[DFT-PBE] bcc elemental lithium: near-Fermi-level density of states (DOS, window half-width ≈ 0.2 eV) = 0.481 states/eV per atom, mean carrier speed at the Fermi energy = 8.380 10⁵ m/s, Hill-averaged shear modulus GH = 4.34 GPa, E_Hill = 11.80 GPa, single-crystal elastic constant C11 = 15.04 GPa, single-crystal elastic constant C12 = 13.51 GPa; vs lab value: shear modulus 4.2 GPa (β (bcc, A2)), Young's modulus 11.7 GPa (bcc), C11 13.5 GPa (bcc, 298 K), C12 11.44 GPa (bcc, single crystal, 298 K)
[DFT-PBE] rhombohedral TaMo3N4 (space group R-3m): mass density = 10.49 g/cm³, average nearest-neighbor distance ⟨dNN⟩ = 2.174 angstrom, lattice parameter a = 3.075 angstrom, c = 30.43 angstrom, ⟨dNN⟩ (Mo site, 6-fold coordination) = 2.190 angstrom
[PET-OMat-S (machine-learned potential)] monoclinic PdCo2Ni (space group P21/m), (100) plane strained biaxially by +2%, remaining dimensions unchanged: strain energy = 12.31 meV/atom, mean in-plane stress σ∥ (positive = tensile) = 7.785 GPa
[PET-OMat-S (machine-learned potential)] cubic Li2CdPd (space group Fm-3m) (remark: without LO-TO splitting): highest optical phonon frequency at Γ = 384 1/cm